Simulation summary

isolated Cu adatom at an Mn-alloyed B-type step edge on Cu(111) (Mn in alternate edge sites); r2SCAN+rVV10 (remark: this method missed its lab check on metal adatoms; the added element's arrangement is assumed); ΔE_ads at the bottom of the step, from the free atom (negative for exothermic adsorption) -3.816 eV